Calculated properties

1. B6TeO12 in P6, #168: hybrid DFT (HSE06) cell volume per atom 8.3 Å3/atom
2. Mg3Sn6As8 in P4332: r2SCAN+rVV10 D_calc 4.92 g/cm³, E_compound − E_competing phases 79 meV/atom, cohesive energy of the solid 3.21 eV per atom
3. Sc15Ru20In4Ga in I4/m: DFT (r2SCAN) bulk modulus K 161 GPa
4. BaGeO2 in Cmcm, #63: DFT (r2SCAN) bulk modulus K 60 GPa
5. RbHf6C2N4F21 in C2/m, #12: r2SCANh cell volume per atom 15.8 Å3/atom
6. Cd4ZnS5 in I-4: r2SCAN+rVV10 D_calc 4.72 g/cm³, E_compound − E_competing phases 6 meV/atom, cohesive energy of the solid 3.06 eV per atom
7. BiNa2SbSe4 in Cm, #8: DFT (r2SCAN) theoretical Eg^dir 1.42 eV
8. SnHfRb2Cs6O8 in P21, #4: DFT (r2SCAN) cell volume per atom 25.4 Å3/atom